Computed values

* AlN(10-10), with one NH2 on each top Al and one H on each top N, band of the rock of NH2 bonded to Al (mixed with the Al-N stretch of NH2 bonded to Al; 4 modes per cell) at the reacting site after the step N-H* + N-Hf(NH2)3* → (N)2Hf(NH2)2* + NH3 (earlier: HfCl4 binds at N-H and loses Cl as HCl, then NH3 replaces the grafted group's Cl with NH2, releasing HCl (three times)), 0.9 nm² cell: r2SCAN+rVV10 (remark: the product may have lower forms) harmonic wavenumber of the band's lowest mode 706 cm-1, harmonic wavenumber of the band's highest mode 755 cm-1, harmonic wavenumber (as seen by a field normal to the surface) 745 cm-1, harmonic wavenumber (as seen by a field parallel to the surface) 717 cm-1
* ZrSiO₄ (I4₁/amd, #141), pair made of nitrogen incorporated on the oxygen sublattice and aluminum incorporated on the silicon sublattice (N_O–Al_Si), charge +3, spin 1/2, about C1 symmetry, nucleus: Si with 4 O at 1.62 to 1.64 Å, 3.04 Å from the atom with the most spin: r2SCAN on HSE06 geometries net spin on the atom (in its Voronoi cell) 0.001 electrons
* C on O's site near the interface of amorphous HfO2 on amorphous InGaZnO4, 1.0 Å into the amorphous InGaZnO4 from interface 2: HSE06 (remark: one site in one model; one charge is only metastable; includes a wider rearrangement of the stack; this method missed its lab check) transition level above valence band of amorphous InGaZnO4 (+4/+3) 4.43 eV
* initially bare 4H-SiC(11-20), after adsorbing 14.9 Cl per nm², reaction 1/2 Cl2(g) → Cl(surface), 1.07 nm² cell: RPBE//r2SCAN+rVV10 (remark: r2SCAN+rVV10 missed its lab check on metals; a rebuilt layer, which a real surface needn't reach) mean reaction energy (from zero up to this coverage) -1.43 eV, mean reaction energy (from 11.2 per nm² up to this coverage) -0.98 eV
* amorphous 2:1:3 indium-gallium-zinc oxide, Zn atom (bonded to 4 O at 1.94 to 2.04 Å), defect-free, quenched sample 4: r2SCAN with semicore states (remark: such values missed their lab check; a learned potential made the glass) quadrupole coupling C_Q of ⁶⁷Zn -21.4 MHz
* reaction Ru(C6H6)(chd)* → Ru(C6H6)* + chd* on Ru(10-15) precovered with 5.9 CO per nm², 1.69 nm² cell, chd: 1,3-cyclohexadiene: RPBE//rev-vdW-DF2 (remark: the barrier may be too high, as the path starts above the reactants' lowest state; DFT didn't follow the whole path; it binds differently on the clean surface) energy of the transition state less that on the clean surface, both relative to the gas 2.93 eV
* a-InGaO (In:Ga = 2:1), O atom (bonded to 2 In and 1 Ga; to 3 In and 1 Ga without the defect; 3.02 Å from the defect) at an O vacancy holding one H (charge -1; as H on metal; the missing O was bonded to 2 In and 1 Ga; nearest metals In at 1.6 Å, Ga at 1.8 Å, In at 2.2 Å, In at 3.5 Å and In at 3.5 Å): LAK on r2SCAN geometries (remark: such values missed their lab check; a learned potential made the glass; it may ionize in a larger cell; metals trap two of the electrons, and in HSE06 such forms are almost never as stable as charge +1) quadrupole coupling C_Q of ¹⁷O 3.26 MHz
* SiO2, recoiling O atom, α-quartz structure, bonded to 2 Si, 180-atom cell at 0 K, kicked about 3° off the line of one of its bonds, towards that neighbour, 3° from pointing at a bonded neighbour, 71° from the c axis, on a line that passes 0.1 Å from the Si atom 1.6 Å ahead: r2SCAN molecular dynamics farthest excursion of the struck atom (after a recoil of 11.9 eV) 0.50 Å, farthest excursion of the struck atom (after a recoil of 14.3 eV) 0.65 Å, farthest excursion of the struck atom (after a recoil of 17.2 eV) 0.83 Å, farthest excursion of the struck atom (after a recoil of 20.6 eV) 0.99 Å, farthest excursion of the struck atom (after a recoil of 24.8 eV) 1.16 Å, farthest excursion of the struck atom (after a recoil of 29.7 eV) 1.32 Å
* W-site Ga in amorphous W₅₀Si₂₀N₃₀, mean over sites: r2SCAN (remark: not checked against measurements; a learned potential made the glass; the glass settled further at some sites) substitution energy (against bulk Ga and bulk W) 0.98 eV
* one sulfur atom incorporated substitutionally on the tantalum sublattice 3.7 Å beneath the epsilon-TaN(101̄1) surface terminated by nitrogen: r2SCAN+rVV10 on rescaled rev-vdW-DF2 geometries (remark: the same calculation in rev-vdW-DF2 missed its lab check on pure metals; metastable, as a structure with a displaced host atom lies over 1 eV lower) substitution energy (S taken from gaseous H2S minus H2, Ta returned to solid Ta) 7.58 eV
* added Sb atom in a-La₂O₃, mean over cells' lowest sites: r2SCAN (remark: not checked against measurements; a learned potential made the glass) transition level above valence band (+3/-1) 2.25 eV
* cubic Sc2O3 (Ia-3), Al on Sc's site, on the Sc site with 6 O neighbours at a mean 2.12 Å, net spin 1 μB at charge +1 and 0 μB at charge 0, in a metastable form at charge 0: r2SCAN (remark: from an extrapolated curve; such barriers missed their lab check, and real ones can be far lower) classical capture barrier from the configuration-coordinate curves (hole capture at charge 0) 0.16 eV, Marcus capture barrier (hole capture at charge 0) 0.18 eV
* reaction Al(CH3CH(CH2)CH3)3Cl* → Al(CH3CH(CH2)CH3)2Cl* + CH3CH(CH2)CH3* on Al/Cu-terminated θ-CuAl2(101): harmonic transition-state theory on RPBE//rev-vdW-DF2 log10 of the forward rate constant in s⁻¹ (200 °C) 6.7, log10 of the forward rate constant in s⁻¹ (300 °C) 7.7, log10 of the forward rate constant in s⁻¹ (400 °C) 8.4, log10 of the backward rate constant in s⁻¹ (300 °C, per site at unit coverages) 0.5
* InAlP₂, P-4m2 phase, with 6.25% of P replaced by Ge (1.4 × 10^21 cm^-3), ordered alloy, periodic array of neutral dopants, at the undoped r2SCAN lattice, no spin-orbit coupling: TASK on r2SCAN geometries (remark: not checked against measurements; its carriers are neither clearly free nor bound; the valence band edge is ill-defined) mean energy of the majority-spin Ge p level in the valence band (above the valence band edge) -0.44 eV, bottom of the majority-spin Ge p level in the valence band (above the valence band edge) -0.78 eV, top of the majority-spin Ge p level in the valence band (above the valence band edge) -0.22 eV, filling of the majority-spin Ge p level in the valence band 100 %, share on Ge of the majority-spin Ge p level in the valence band 28 %
* diamond(100)-(2×1):H, one H per dimer carbon atom, etch step (*C)2(*CH)CH + CF3(g) → (*C)2(*CH)C• + CHF3(g) (CF3• taking H), 1.01 nm² cell: r2SCAN+rVV10 (remark: charges from the smooth valence density) Bader charge of the reacting H atom at the transition state 0.16 e
* amorphous 3:2:1 indium-gallium-zinc oxide, O atom (bonded to 2 In and 1 Ga at 1.85 to 2.19 Å), defect-free, quenched sample 6: r2SCAN with semicore states (remark: such values missed their lab check; a learned potential made the glass) quadrupole coupling C_Q of ¹⁷O 4.71 MHz
* β-Ga₂O₃ (C2/m, #12), pair made of chlorine incorporated on the oxygen sublattice and beryllium incorporated on the gallium sublattice (Cl_O–Be_Ga), charge +2, at a 4-fold site of Ga and a 3-fold site of O, C1 symmetry, atom: the defect's Be, with 3 O and 1 Cl as neighbours: r2SCAN (remark: the ground state's spin is unsure) single-atom (Einstein) wavenumber (stiffest axis, with all other atoms held) 778 cm-1, single-atom (Einstein) wavenumber (middle axis, with all other atoms held) 722 cm-1, single-atom (Einstein) wavenumber (softest axis, with all other atoms held) 451 cm-1
* aqueous-phase scission of the germanium–selenium bond in GeH₂(OH)-SeGeH₃ (a molecular model for GeSe) by HCl, 3 further explicit waters, etchant at 1 mol/L, its parts already together, associative path: ωB97M-V/C-PCM//B3LYP-D4 (remark: this method missed its lab check) Gibbs energy of the reactant complex relative to the separated reactants (25 °C) 12.8 kJ/mol, Gibbs energy of the intermediate relative to the separated reactants (adduct, 25 °C) 35.8 kJ/mol, Gibbs energy of the second transition state relative to the separated reactants (Ge-Se breaks, 25 °C) 67.5 kJ/mol, Gibbs energy of the product complex relative to the separated reactants (25 °C) 30.5 kJ/mol
* wet-chemical oxidation of the Ge–Ge bond in the germanium model GeH₂(GeH₃)-GeH₃ with aqueous H₂O₂ as the oxidant, 2 further explicit waters, etchant at 1 mol/L, one-step oxidation: ωB97M-V/C-PCM//B3LYP-D4 (remark: this method missed its lab check; ωB97M-V's barriers for Ge and SiGe are far above those from measured etch rates) Gibbs energy barrier at 25 °C (largest rise from the reactants or any minimum reached first) 172.5 kJ/mol, log10 of the Eyring rate per bond in s⁻¹ (25 °C, 1 mol/L of etchant) -17.4
* polar tetragonal (P4mm) BaTiO₃(001) slab between the (001) faces of two short-circuited platinum electrodes, 17 cation planes thick, ending in BaO, fcc Pt strained to fit the film, abrupt single-domain model, with Sr in place of all the outermost cations at its top interface: RPBE on r2SCAN+rVV10 geometries (remark: not checked against measurements) difference between the polarities in the two interfaces' mean electron barrier (polarized up minus down) -0.37 eV, energy difference between the polarities (polarized up minus down) 0.51 J/m²
* solid Mo(C9H14N2)(CO)5 (C9H14N2 has SMILES C=CCN1[C-]=[N+](CC=C)CC1), molecular crystal, space group P21/c, 4 formula units per primitive cell, hypothetical packing copied from the W analogue: rev-vdW-DF2 (remark: this method missed its lab check on differences between like compounds; melting and decomposition are ignored; this method overstates metal-organics' vapor pressures, on average over tenfold; this functional's sublimation energies depend on the pseudopotentials) log10 of the vapor pressure in Pa (25 °C) -2.7, log10 of the vapor pressure in Pa (50 °C) -1.0, log10 of the vapor pressure in Pa (100 °C) 1.6, log10 of the vapor pressure in Pa (150 °C) 3.7, sublimation temperature at a vapor pressure of 1 Torr 384 K
* amorphous In-Ga-Zn oxide (In:Ga:Zn = 2:1:2), Zn atom (bonded to 3 O; to 4 O without the defect; 2.31 Å from the defect) at an O vacancy (charge 0; the missing O was bonded to 2 In and 1 Zn; nearest metals In at 1.9 Å, Zn at 2.3 Å, Zn at 2.6 Å, In at 2.7 Å and Zn at 3.2 Å): LAK on r2SCAN geometries (remark: such values missed their lab check; a learned potential made the glass; it may ionize in a larger cell) quadrupole coupling C_Q of ⁶⁷Zn 49.3 MHz
* SnS₂ (P3̄m1, #164), 1T polytype: r2SCAN+rVV10 lattice constant a 3.663 Å, lattice constant c 5.958 Å
* (010) surface of α-MoO₃ with 7.0 HCl per nm² adsorbed on the clean surface, reaction HCl(g) → HCl(surface, split or whole), 1.29 nm² cell: RPBE//r2SCAN+rVV10 (remark: not checked against measurements; a rebuilt layer, which a real surface needn't reach; the slab may be too thin) mean reaction energy (from zero up to this coverage) -0.09 eV, mean reaction energy (from 5.4 per nm² up to this coverage) 0.02 eV